TlAlMo2O8 in P-3m1 | r2SCAN meta-GGA | density: 4.63 g/cm3 | formation energy ΔE_cp relative to the most competing phases: -13 meV/atom | cohesive energy E_c: 5.56 eV/atom